Calculated properties

Formula	Case	Method	Remark	Mean phonon-defect scattering rate from the mass change alone (1.5 THz) [ns⁻¹]	Mean phonon-defect scattering rate from the mass change alone (2 THz) [ns⁻¹]	Mean phonon-defect scattering rate from the mass change alone (3 THz) [ns⁻¹]	Mean phonon-defect scattering rate from the mass change alone (4 THz) [ns⁻¹]	Mean phonon-defect scattering rate from the mass change alone (6 THz) [ns⁻¹]
β-gallium sesquioxide	Bi-for-Ga substitution, octahedral Ga site, neutral, 1e20 defects/cm³	HSE06 (partly with r2SCAN force constants) + T-matrix and Boltzmann transport	the same calculation in r2SCAN missed its lab check	2.8	18	110	54	30